First-principles data

[PBEsol] wurtzite-type Al0.75Sc0.25N substituted with magnesium on 6.25% of the cation sites and compensating nitrogen vacancies on 2.08% of the nitrogen sites, stress-free, one quasi-random Al33Sc12Mg3N47 cell, single domain (remark: the same calculation in r2SCAN+rVV10 missed its lab check): d33 = 23.2 pm/V, d31 = -8.2 pm/V, d15 = -3.0 pm/V, effective piezoelectric coefficient d33,f of a clamped film along c = 13.15 pm/V
[r2SCAN+rVV10] Mg-substituted wurtzite ZnO (25% of all cation sites) with neighboring c-plane cation layers filled one by one, stress-free, Zn36Mg12O48 cell, single domain (remark: this method missed its lab check): d33 = 14.3 pm/V, d31 = -6.6 pm/V, d15 = -12.3 pm/V, effective piezoelectric coefficient d33,f of a clamped film along c = 7.04 pm/V
[LDA] polar orthorhombic (Pca21) HfO2 with Sn on 6.25% of the cation sites and uncompensated vacancies on 3.12% of the O sites, stress-free, one quasi-random Hf30Sn2O62 cell, single domain, axis 1 the long one and 3 along the polarization as counted from fluorite (remark: not checked against measurements): d33 = -2.1 pm/V, d31 = -2.1 pm/V, d32 = -2.8 pm/V, d15 = -2.4 pm/V, d24 = 7.2 pm/V, effective piezoelectric coefficient d33,f of a clamped film along c = -3.72 pm/V
[r2SCAN] Sc,H-codoped polar orthorhombic HfO2 (Pca2₁) with Sc on 3.12% of cation sites and H on 1.56% of anion sites, stress-free, one quasi-random Hf31ScO63H cell, single domain, axis 1 the long one and 3 along the polarization as counted from fluorite (remark: not checked against measurements): d33 = -1.4 pm/V, d31 = -3.5 pm/V, d32 = -1.8 pm/V, d15 = -3.1 pm/V, d24 = 6.2 pm/V, effective piezoelectric coefficient d33,f of a clamped film along c = -2.94 pm/V
[r2SCAN] Y-substituted wurtzite AlN (8.33% of all cation sites) with substitution limited to every second c-plane cation layer, stress-free, Al44Y4N48 cell, single domain (remark: the same calculation in r2SCAN+rVV10 missed its lab check): d33 = 6.2 pm/V, d31 = -2.6 pm/V, d15 = -3.3 pm/V, effective piezoelectric coefficient d33,f of a clamped film along c = 4.54 pm/V
[HSE06] wz-ZnO:Li,Y with 4.17% Li and 4.17% Y as percentages of all cation sites, stress-free, one quasi-random Zn44Li2Y2O48 cell, single domain (remark: the same calculation in r2SCAN+rVV10 missed its lab check): d33 = 14.5 pm/V, d31 = -6.6 pm/V, d15 = -10.5 pm/V, effective piezoelectric coefficient d33,f of a clamped film along c = 7.37 pm/V
[PBEsol] wurtzite AlN with Mg on 8.33% of the cation sites and Ta on 4.17% of the cation sites, stress-free, one quasi-random Al42Mg4Ta2N48 cell, single domain (remark: the same calculation in r2SCAN+rVV10 missed its lab check): d33 = 8.4 pm/V, d31 = -3.3 pm/V, d15 = -3.1 pm/V, effective piezoelectric coefficient d33,f of a clamped film along c = 5.96 pm/V
[r2SCAN] polar orthorhombic (Pca2_1) HfO2, Al on 3.12% of cation sites, Gd on 3.12% of cation sites, compensating O vacancies on 1.56% of O sites, stress-free, one quasi-random Hf30AlGdO63 cell, single domain, axis 1 the long one and 3 along the polarization as counted from fluorite (remark: not checked against measurements): d33 = -1.8 pm/V, d31 = -5.0 pm/V, d32 = -1.3 pm/V, d15 = -4.0 pm/V, d24 = 7.7 pm/V, effective piezoelectric coefficient d33,f of a clamped film along c = -3.44 pm/V
[r2SCAN+rVV10] wurtzite BeO with Mg on 16.7% of the cation sites, stress-free, one quasi-random Be40Mg8O48 cell, single domain (remark: not checked against measurements): d33 = 3.9 pm/V, d31 = -1.7 pm/V, d15 = -1.4 pm/V, effective piezoelectric coefficient d33,f of a clamped film along c = 2.82 pm/V
[r2SCAN+rVV10] polar Pca2₁ Hf0.5Zr0.5O2 containing Mg on 3.12% of cation sites together with compensating O-site vacancies on 1.56% of O sites, stress-free, one quasi-random Zr16Hf15MgO63 cell, single domain, axis 1 the long one and 3 along the polarization as counted from fluorite (remark: not checked against measurements): d33 = -1.9 pm/V, d31 = -2.2 pm/V, d32 = -2.6 pm/V, d15 = -2.6 pm/V, d24 = 7.9 pm/V, effective piezoelectric coefficient d33,f of a clamped film along c = -3.45 pm/V
[r2SCAN+rVV10] polar orthorhombic (Pca21) HfO2 with Gd on 6.25% of the cation sites, Sc on 6.25% of the cation sites and compensating vacancies on 3.12% of the O sites, stress-free, one quasi-random Hf28Gd2Sc2O62 cell, single domain, axis 1 the long one and 3 along the polarization as counted from fluorite (remark: not checked against measurements): d33 = -1.9 pm/V, d31 = -1.1 pm/V, d32 = -2.3 pm/V, d15 = -0.9 pm/V, d24 = 7.1 pm/V, effective piezoelectric coefficient d33,f of a clamped film along c = -3.00 pm/V
[LDA] wz-GaN:Ca,Si with 16.7% Ca and 16.7% Si as percentages of all cation sites, stress-free, one quasi-random Ga32Ca8Si8N48 cell, single domain (remark: the same calculation in r2SCAN+rVV10 missed its lab check; functionals disagree widely): d33 = 4.8 pm/V, effective piezoelectric coefficient d33,f of a clamped film along c = 3.06 pm/V
[r2SCAN+rVV10] polar orthorhombic (Pca2_1) Hf0.5Zr0.5O2, Y on 6.25% of cation sites, Ge on 3.12% of cation sites, compensating O vacancies on 1.56% of O sites, stress-free, one quasi-random Zr15Hf14Y2GeO63 cell, single domain, axis 1 the long one and 3 along the polarization as counted from fluorite (remark: not checked against measurements; functionals disagree widely): d33 = -1.6 pm/V, effective piezoelectric coefficient d33,f of a clamped film along c = -3.06 pm/V
[LDA] wz-AlN:Ca,Zr with 12.5% Ca and 12.5% Zr as percentages of all cation sites, stress-free, one quasi-random Al36Ca6Zr6N48 cell, single domain (remark: the same calculation in r2SCAN+rVV10 missed its lab check): d33 = 17.3 pm/V, d31 = -6.6 pm/V, d15 = -3.7 pm/V, effective piezoelectric coefficient d33,f of a clamped film along c = 10.08 pm/V
[r2SCAN] polar orthorhombic (Pca21) Hf0.5Zr0.5O2 with V on 12.5% of the cation sites and N on 6.25% of the anion sites, stress-free, one quasi-random Hf14Zr14V4O60N4 cell, single domain, axis 1 the long one and 3 along the polarization as counted from fluorite (remark: not checked against measurements; the polar phase is strongly distorted; uncertain, as one strain is very soft): d33 = -4.2 pm/V, d31 = -12.5 pm/V, d32 = 1.0 pm/V, d15 = -14.8 pm/V, d24 = 7.9 pm/V
[r2SCAN+rVV10] cation-deficient wurtzite Al0.75Sc0.25N with 6.25% of cation sites vacant to compensate Si on 18.8% of cation sites, stress-free, one quasi-random Al24Sc12Si9N48 cell, single domain (remark: this method missed its lab check): d33 = 20.2 pm/V, d31 = -6.5 pm/V, d15 = -1.8 pm/V, effective piezoelectric coefficient d33,f of a clamped film along c = 13.10 pm/V
[PBEsol] wurtzite AlN with In on 12.5% of the cation sites and La on 12.5% of the cation sites, stress-free, one quasi-random Al36In6La6N48 cell, single domain (remark: the same calculation in r2SCAN+rVV10 missed its lab check): d33 = 9.0 pm/V, d31 = -4.0 pm/V, d15 = -7.4 pm/V, effective piezoelectric coefficient d33,f of a clamped film along c = 5.90 pm/V
[r2SCAN+rVV10] wurtzite-structure Al0.67Sc0.33N with 2.08% of its cation sites occupied by La, stress-free, one quasi-random Al31Sc16LaN48 cell, single domain (remark: this method missed its lab check): d33 = 22.4 pm/V, d31 = -8.2 pm/V, d15 = -3.2 pm/V, effective piezoelectric coefficient d33,f of a clamped film along c = 12.07 pm/V
[r2SCAN] Al-doped ferroelectric HfO2 (Pca21, 6.25% cation substitution, 1.56% of O sites vacant for charge compensation) with dopants filling adjacent (001) cation planes one after another, stress-free, Hf30Al2O63 cell, single domain, axis 1 the long one and 3 along the polarization as counted from fluorite (remark: not checked against measurements): d33 = -2.5 pm/V, d31 = -7.7 pm/V, d32 = -0.5 pm/V, d15 = -8.1 pm/V, d24 = 6.0 pm/V, effective piezoelectric coefficient d33,f of a clamped film along c = -4.15 pm/V
[PBEsol] wurtzite-structure AlN with 25% of its cation sites occupied by Yb, stress-free, one quasi-random Al36Yb12N48 cell, single domain (remark: the same calculation in r2SCAN+rVV10 missed its lab check): d33 = 15.1 pm/V, d31 = -6.1 pm/V, d15 = -4.0 pm/V, effective piezoelectric coefficient d33,f of a clamped film along c = 8.80 pm/V
[r2SCAN] wurtzite AlN with Sc on 27.1% of the cation sites, stress-free, one quasi-random Al35Sc13N48 cell, single domain: d33 = 14.6 pm/V, d31 = -5.4 pm/V, d15 = -2.4 pm/V, effective piezoelectric coefficient d33,f of a clamped film along c = 8.85 pm/V
[r2SCAN] Gd- and Ta-codoped o-ZrO2 (Pca2₁), Gd at 3.12% and Ta at 3.12% of the cation sublattice, stress-free, one quasi-random Zr30GdTaO64 cell, single domain, axis 1 the long one and 3 along the polarization as counted from fluorite (remark: not checked against measurements): d33 = -2.0 pm/V, d31 = -4.5 pm/V, d32 = -2.8 pm/V, d15 = -3.9 pm/V, d24 = 9.0 pm/V, effective piezoelectric coefficient d33,f of a clamped film along c = -4.19 pm/V
[PBEsol] B4-type AlN with 25% of its cation sites occupied by Y, columnar dopant ordering along the c axis, stress-free, Al36Y12N48 cell, single domain (remark: the same calculation in r2SCAN+rVV10 missed its lab check): d33 = 11.4 pm/V, d31 = -4.8 pm/V, d15 = -5.2 pm/V, effective piezoelectric coefficient d33,f of a clamped film along c = 7.47 pm/V
[r2SCAN] wz-GaN:Mg,W with 6.25% Mg and 2.08% W as percentages of all cation sites, stress-free, one quasi-random Ga44Mg3WN48 cell, single domain (remark: the same calculation in r2SCAN+rVV10 missed its lab check): d33 = 3.0 pm/V, d31 = -1.5 pm/V, d15 = -2.9 pm/V, effective piezoelectric coefficient d33,f of a clamped film along c = 2.18 pm/V